Computed values

r2SCAN run on cubic Sc₁₂Co₆Si (space group Im3̄) finished: formation energy from the elements = -0.23 eV per atom
r2SCAN run on monoclinic Ba₃PbO₄ (space group C2/m) finished: formation energy from the elements = -2.41 eV per atom
r²SCAN+U run on tetragonal dysprosium chromate(V) (DyCrO₄) (space group I4₁22) finished: formation energy from the elements = -2.81 eV per atom
r2SCAN run on monoclinic La₃RhPt (space group P2₁/m) finished: formation energy from the elements = -0.84 eV per atom
r²SCAN+rVV10 run on trigonal Gd₂GeCl₂ (space group P3̄m1) finished: formation energy from the elements = -1.91 eV per atom
r²SCAN+rVV10 run on monoclinic In₅Br₃Cl₂ (space group C2/m) finished: formation energy from the elements = -0.79 eV per atom
r²SCAN+rVV10 run on monoclinic Na₃RuBr₇ (space group Cm) finished: formation energy from the elements = -1.06 eV per atom
r²SCAN+rVV10 run on orthorhombic Sr₂GaGeTe₅ (space group Cmc2₁) finished: formation energy from the elements = -0.98 eV per atom
r2SCAN run on rhombohedral Hf₄C₂S (space group R3̄m) finished: formation energy from the elements = -1.14 eV per atom
r²SCAN+rVV10 run on orthorhombic RbLiNd₂Se₄ (space group Cmcm) finished: formation energy from the elements = -1.98 eV per atom
r2SCAN run on ThPtGa (space group P-62m) finished: formation energy from the elements = -1.14 eV per atom
r2SCAN run on ZrRhIr2 (space group P4/mmm) finished: formation energy from the elements = -0.79 eV per atom
r2SCAN run on MgInCrS4 (space group Imma) finished: formation energy from the elements = -1.12 eV per atom
r²SCAN+U run on orthorhombic CaLaMn₂O₆ (space group Pmn2₁) finished: formation energy from the elements = -2.80 eV per atom
r2SCAN run on CaSc2In3 (space group P4/mmm) finished: formation energy from the elements = -0.52 eV per atom
r²SCAN+rVV10 run on rhombohedral Rb₃PaPu₃S₈ (space group R3̄m) finished: formation energy from the elements = -1.95 eV per atom
r²SCAN+U run on tetragonal K₃Zn₂MnF₉ (space group P4/mmm) finished: formation energy from the elements = -2.91 eV per atom
r²SCAN+rVV10 run on HfNbS4 (space group P2/m) finished: formation energy from the elements = -1.44 eV per atom
r2SCAN run on cubic Rb₂MgSnF₆ (space group Fm3̄m) finished: formation energy from the elements = -3.04 eV per atom
r2SCAN run on tetragonal Ti₅VMn₄ (space group P4/mmm) finished: formation energy from the elements = -0.08 eV per atom
r2SCAN run on monoclinic Sc₃GeTe₂ (space group C2/c) finished: formation energy from the elements = -1.25 eV per atom
r²SCAN+rVV10 run on rhombohedral K₃CuTe₂ (space group R3̄c) finished: formation energy from the elements = -0.90 eV per atom
r2SCAN run on Y2Au3Si (space group Pmm2) finished: formation energy from the elements = -0.87 eV per atom
r2SCAN run on BaCa2Bi2O7 (space group I4/mmm) finished: formation energy from the elements = -2.12 eV per atom